DFT results

According to DFT (r2SCAN), Cu12Sb3AsS16 [Amm2] has a bulk modulus B of 78 GPa. At the DFT (r2SCAN) level, Cu3Pd4Ni [P4/mmm] shows a bulk modulus B of 173 GPa. According to r2SCAN+rVV10, C14H32N2O8P2 [P-1] has a bulk modulus B of 12 GPa. According to DFT (r2SCAN), Zn3PtNb2 [P6_3/mmc] has a bulk modulus B of 183 GPa.